DFT results

compound  symmetry  functional  remark  result
HfNbPd  P4/nmm  PET-OMat-S (machine-learned potential)  -  VRH shear modulus G 38.55 GPa; Young's modulus (Voigt–Reuss–Hill average) 105.6 GPa; C11 173.8 GPa; C12 101.9 GPa; C13 114.7 GPa; C33 210.7 GPa
Sr2P2O7  C2/m  MACE-MPA-0 (machine-learned potential)  -  VRH shear modulus G 30.46 GPa; Young's modulus (Voigt–Reuss–Hill average) 81.02 GPa; νH 0.330; isotropic aggregate VP 5.881 km s⁻¹; transverse acoustic velocity vT in polycrystalline form 2.962 km s⁻¹; elastic Debye temperature θD 399.3 K
Hf3SiO8  P-43m  PET-OMAD-S (machine-learned potential)  -  VRH shear modulus G 103.4 GPa; Young's modulus (Voigt–Reuss–Hill average) 271.8 GPa; C11 404.4 GPa; C12 164.2 GPa; C44 93.52 GPa; νH 0.315
WHfVO6  P2  MACE-MPA-0 (machine-learned potential)  doubtful: it relaxed to a cell whose proportions differ from the given one's by over 8%  VRH shear modulus G 10.55 GPa; Young's modulus (Voigt–Reuss–Hill average) 26.07 GPa; νH 0.236; isotropic aggregate VP 2.730 km s⁻¹; transverse acoustic velocity vT in polycrystalline form 1.606 km s⁻¹; elastic Debye temperature θD 186.4 K
BaSrMg4As4  C2/m  PET-OMAD-S (machine-learned potential)  -  VRH shear modulus G 32.96 GPa; Young's modulus (Voigt–Reuss–Hill average) 80.07 GPa; maximum zone-centre phonon frequency ω_max of the modelled cell 296.0 cm-1; excess enthalpy over a mechanical mixture of P-3m1 BaMg2As2 and P-3m1 SrMg2As2 5.327 meV/atom; νH 0.215; isotropic aggregate VP 4.740 km s⁻¹
Al4PAs3  I-42m  PET-OMAD-S (machine-learned potential)  -  VRH shear modulus G 37.35 GPa; Young's modulus (Voigt–Reuss–Hill average) 95.31 GPa; C11 103.9 GPa; C12 54.30 GPa; C13 54.45 GPa; C33 103.8 GPa
NbWSiP  Imm2  PET-OMat-S (machine-learned potential)  -  VRH shear modulus G 91.86 GPa; Young's modulus (Voigt–Reuss–Hill average) 237.2 GPa; νH 0.291; isotropic aggregate VP 5.920 km s⁻¹; transverse acoustic velocity vT in polycrystalline form 3.215 km s⁻¹; elastic Debye temperature θD 426.6 K
MoNi3  Pm-3n  PBEsol  -  VRH shear modulus G 44.29 GPa; Young's modulus (Voigt–Reuss–Hill average) 125.5 GPa; C11 471.5 GPa; C12 140.3 GPa; C44 10.15 GPa; νH 0.417
Ba4Zr3O10  I4/mmm  rigid-ion Morse (force field)  -  VRH shear modulus G 73.86 GPa; Young's modulus (Voigt–Reuss–Hill average) 188.8 GPa; C11 324.0 GPa; C12 68.05 GPa; C13 60.59 GPa; C33 258.7 GPa
CaLa2Li3  P4/mmm  SevenNet-0 (machine-learned potential)  -  VRH shear modulus G 10.35 GPa; Young's modulus (Voigt–Reuss–Hill average) 27.18 GPa; C11 35.34 GPa; C12 21.49 GPa; C13 19.24 GPa; C33 28.71 GPa
Cu2CdI4  I-42m  PET-MAD-S 1.6 (machine-learned potential)  -  VRH shear modulus G 9.71 GPa; Young's modulus (Voigt–Reuss–Hill average) 25.35 GPa; C11 30.02 GPa; C12 19.75 GPa; C13 17.14 GPa; C33 28.27 GPa
Ga2B2As3Sb  R3m  LDA  -  VRH shear modulus G 63.30 GPa; Young's modulus (Voigt–Reuss–Hill average) 154.3 GPa; C11 178.2 GPa; C12 45.77 GPa; C13 39.91 GPa; C33 217.0 GPa